{"formula": "BiO6PPb", "sg": "P312, No. 149", "xc": "revTPSS", "directional harmonic mean hole mass ⟨1/mh*⟩⁻¹ [m₀]": 0.721}
{"formula": "Hf3S5Se5Ti2", "sg": "Cm, No. 8", "case": "-1% (010) biaxial strain", "xc": "HISS", "calculated band gap Eg [eV]": 0.99}
{"formula": "Au2SbSn", "sg": "P4/mmm, No. 123", "xc": "PBEsol", "ΔHf [eV atom⁻¹]": -0.11}
{"formula": "S5Se5Sn3Ti2", "sg": "Cm, No. 8", "xc": "PET-OMat-S+D3(BJ) (machine-learned potential)", "ΔHf [eV atom⁻¹]": -0.74}
{"formula": "Co2HfSi6TiZr2", "sg": "Cm, No. 8", "xc": "r²SCAN", "electronic DOS in a window of about ±0.4 eV centered on the Fermi energy [states/eV per atom]": 0.682}
{"formula": "Sr2Cu2MgO2Se2", "sg": "I4/mmm", "xc": "PBEsol", "volume [Å^3/atom]": 16.4}
{"formula": "Cr5CuSe8", "sg": "F-43m, No. 216", "xc": "r²SCAN", "volume [Å^3/atom]": 20.6}
{"formula": "COS", "sg": "R3m, No. 160", "xc": "DD-r2SCANH", "calculated band gap Eg [eV]": 8.58}
{"formula": "I2La2Pb", "sg": "R-3m, No. 166", "case": "-0.5% (001) biaxial strain", "xc": "r2SCAN+D3(BJ)", "remark": "doubtful", "electron effective mass m* [m₀]": 0.40}
{"formula": "Sr4Au3Sb", "sg": "I4/mmm", "case": "+1% biaxial strain in the (001) plane", "xc": "r2SCAN+SOC", "calculated band gap Eg [eV]": 0.00}
{"formula": "Au6SbTa", "sg": "P4/mmm, No. 123", "xc": "MACE-MPA-0 (machine-learned potential)", "compression modulus [GPa]": 118}
{"formula": "IrMnPt6", "sg": "I4/mmm, No. 139", "case": "+1.2% (001) biaxial strain", "xc": "PET-OMat-S (machine-learned potential)", "strain energy [meV per atom]": 3.069, "mean in-plane stress (negative in compression) [GPa]": 2.614}